Formula; Theory; Result
YInO3(10-10) [P63cm]/SrSe(100) [Fm-3m]; r2SCAN+rVV10; "work of separation 1.57 J m⁻²; d_min (film–substrate) 2.45 Å; interfacial dipole shift -0.120 eV"
2D heterostructure ScOBr/SnS2; r2SCAN+rVV10; "interface binding energy 10.3 meV/Å^2; d_interlayer 3.47 Å; dipole-induced potential step at the interface -0.0342 eV"
Mo(110)/ZnTiO3(10−14) interface; r2SCAN+rVV10 with HSE06 band edges; Schottky barrier height for electrons 1.05 eV
BaMg2P2(0001) [P-3m1]/Nb2O5(100) [C2/c]; r2SCAN+rVV10; "work of separation 1.21 J m⁻²; d_min (film–substrate) 1.94 Å; interfacial dipole shift -1.40 eV"